Calculated properties

Formula  Case  Theory  Remark  In 3d5/2 core ionization energy (relative to the vacuum level of the surface with no adsorbate, calibrated using one experimental peak) [eV]
bare bixbyite In2O3(111)  surface In atom (bonded to 5 O, and to Cl of the adsorbate; 0.9 Å below the adsorbate-free surface's top heavy atom; one of 2 alike) beside reacted Cl2 (split into Cl (on O) and Cl (on In)), coverage 0.56 per nm²  HSE06 ΔSCF on r²SCAN+rVV10 geometries  its lab check passed, but had no case like this; its calibration, in a metal, may not carry over; other products may be lower  449.62
α-cristobalite SiO2(101) with 4.9 single silanols per nm²  In atom (in C4H10InO3; bonded to O and C, and to 2 O of the surface) of the adsorbed product of the step O-InEt2* + O3 → O-InEt(OOOEt)* (earlier: InEt3 binds at O-H and loses Et as C2H6), coverage 0.61 per nm²  r²SCAN ΔSCF on r²SCAN+rVV10 geometries  its lab check passed, but had no case like this; its calibration, in a metal, may not carry over; the product may have lower forms  450.92
amorphous HfO<sub>2</sub> bearing 6.7 fluorine atoms per square nanometer  In atom (bonded to 3 C, and to O of the surface) of intact adsorbed InMe3, surface concentration Γ = 0.84 nm⁻²  r²SCAN ΔSCF on r²SCAN+rVV10 geometries  its lab check passed, but had no case like this; one small patch, and a learned potential made the glass; the surface is metastable, as it has a lower form; its calibration, in a metal, may not carry over  449.98